First-principles data

compound & symmetry & system & theory & result \\
\hline
Fe3Ni2(0001) & R-3m & 12.3-Å-thick slab & MACE-MPA-0 (machine-learned potential) & surface energy per unit area 2.58 J m-2 \\
CsInSe3(100) & P2_1/c & 8.0-Å-thick slab & r2SCAN+rVV10 & CBM depth below vacuum 2.73 eV \\